First-principles data

| crystal | system | functional | distance between the Zn and F atoms that become bonded in the reaction [Å] | Zn–F Mayer BO (bond made in the reaction) |
|---|---|---|---|---|
| product complex for the gas-phase ligand-exchange reaction WF6 + Zn(C2H5)2 → W(C2H5)F5 + Zn(C2H5)F | singlet | ωB97X-D3(BJ) | 2.04 | 0.30 |
| the reactant complex of the gas-phase ligand exchange ZrF4 + Zn(C2H5)2 → Zr(C2H5)F3 + Zn(C2H5)F | singlet | ωB97X-D3(BJ) | 2.73 | 0.05 |